First-principles data

formula & symmetry & theory & result \\
\hline
AsIn$_{7}$P$_{6}$ & Cm & PBE0 & calculated smallest direct gap 1.887 eV \\
protactinium nitride PaN & P6$_{3}$/mmc & DFT (PBEsol) & electronic DOS in a window of about ±0.2 eV centered on the Fermi energy 1.046 states/eV per atom; modulus of rigidity (Hill average) 63.67 GPa; modulus of elasticity (Hill average) 173.1 GPa; energy relative to the rock-salt phase 487.9 meV atom⁻¹; isotropic Poisson ratio (VRH) 0.359; polycrystalline longitudinal elastic wave velocity v$_{l}$ 4.604 km s⁻¹ \\
strontium calcium fluoride SrCa$_{2}$F$_{6}$ & I4/mmm & PET-MAD-S 1.6 (machine-learned potential) & modulus of rigidity (Hill average) 40.56 GPa; modulus of elasticity (Hill average) 104.3 GPa; elastic constant C$_{11}$ 131.1 GPa; elastic constant C$_{12}$ 62.62 GPa; elastic constant C$_{13}$ 47.37 GPa; elastic constant C$_{33}$ 155.3 GPa \\
gallium tantalum carbide GaTaC$_{2}$ & P6$_{3}$mc & RPBE & static dielectric constant ε$_{0}$ 23.2 \\